According to PBEsol on HSE06 geometries, N on O's site next to a vacancy of In in InGaZnO4 [P2/m] (Ga and Zn ordered in rows, charge 0, spin 1, on the In site with 6 O at a mean 2.19 Å and the O site with 1 Ga and 3 In at a mean 2.15 Å, about C1 symmetry, nucleus: O with 1 Zn at 2.02 Å and 3 In at 2.13 to 2.17 Å, 2.97 Å from the atom with the most spin) has an isotropic hyperfine parameter a for ¹⁷O of -10.5 MHz, a ¹⁷O dipolar hyperfine coupling T (A∥ = a_iso + 2T) of -2.05 MHz, a ¹⁷O CQ of 0.69 MHz and a Voronoi spin population of the atom of 0.041 electrons.